Compound & Space group & System & Functional & Average carrier speed at the Fermi level [×10⁵ m/s] \\
\hline
AlPdLi$_2$ & No. 216 & r2SCAN-optimized geometry & r²SCAN & 9.77 \\
Zn$_4$Pd$_{13}$La$_6$ & No. 229 & r2SCAN-optimized geometry & r2SCAN+SOC & 3.80 \\